According to DFT-r2SCAN, MgZnSSe [Pm] (-0.8% biaxial strain parallel to (001)) has an energy relative to the unstrained cell of 0.995 meV/atom and a mean in-plane stress, positive in tension of -0.898 GPa.
In the lab, unstrained LaAlO3 (perovskite, R-3c) shows a band gap of 5.6 eV. According to CAM-B3LYP, rhombohedral perovskite LaAlO3 (-1% biaxial strain parallel to (10-10)) has a calculated band gap of 8.48 eV.
According to r2SCAN+D3(BJ), Sc2Bi2Sb2Se9 [Cm] has a mean distance from the Se site to its first shell of neighbours of 2.867 Å.
According to N12-SX, Hf2Zr2Al3 [P6/mmm] has a density of states within about 0.2 eV of the Fermi level of 0.295 states/eV per atom.
According to GAM, Pd8CuAuIn6 [I4/mmm] (uniaxial [100] strain of -1.5%) has a calculated band gap of 0.00 eV.
At the MACE-MPA-0 (machine-learned potential) level, Ag3TaS3Te [R3m] shows an energy of formation of -0.45 eV/atom.
At the SevenNet-l3i5 (machine-learned potential) level, TaCoAl [P-62m] shows an elastic constant C44 of 80.92 GPa, a Poisson's ratio (Hill average) of 0.422, a longitudinal speed of sound in a polycrystal of 5.058 km/s, a transverse speed of sound in a polycrystal of 1.857 km/s and an elastic Debye temperature of 259.1 K.
At the SOGGA level, Ba3Sc2Cr2As2O5 [I4/mmm] (remark: doubtful: it includes the strain energy of another functional's geometry) shows an energy of formation of -2.25 eV/atom.
At the DFT-HSE06 level, BeHgSi2As4 [I-4] shows a calculated smallest direct gap of 1.861 eV.
At the DFT-HSE06 level, IrMo4Al5 [P4/mmm] (remark: without LO-TO splitting) shows a top optical phonon of 380 cm-1.
According to DFT-HSE06, PbHg3SSe3 [P3m1] ((0001) biaxial strain, ε_∥ = -4.5%, ε_⊥ = 0) has a mean distance to the nearest neighbour of 2.605 Å, a shortest distance from Pb to its first shell of neighbours of 2.828 Å and a longest distance from Pb to its first shell of neighbours of 2.965 Å.
According to r2SCAN+D3(BJ), Bi2S2ICl [P3m1] has a mean electron mass of 0.52 m_e.
At the DFT-r2SCAN level, In2Al3BN6 [R3] shows an energy of formation of -0.97 eV/atom.
According to MS1, Sr2PtI [P2_1/m] (remark: doubtful: it includes the strain energy of another functional's geometry) has an energy of formation of -1.10 eV/atom.
According to DFT-r2SCAN, V2PdAuS4 [P312] has a lattice constant a of 5.486 Å, a lattice constant c of 15.05 Å, a density of 6.774 g/cm³ and a mean distance to the nearest neighbour of 2.317 Å.
According to DFT (LDA), C18H10Cl2O2S2 [P-1] (at 4 GPa) (remark: doubtful) has a hole mass (harmonic mean over directions) of 2.708 m_e.